rutile GeO2 (space group P42/mnm), Ru on Ge's site by DD-RSH-CAM (remark: a charge may not be stable; a further charge may be stable) => most positive stable charge state 2 e